Calculated properties

polar o-HfO2 co-doped on the cation sublattice with Sc (3.12%) and P (3.12%) (stress-free, one quasi-random Hf30ScPO64 cell, uniform polarization reversal with the polar and spacer layers swapping roles) was studied in r²SCAN (remark: not checked against measurements), where its ΔE(reversed − initial), same dopant site occupancy equals -3.7 meV per formula unit and its spontaneous polarization P_s (half the switched charge along c) equals 46.6 μC/cm².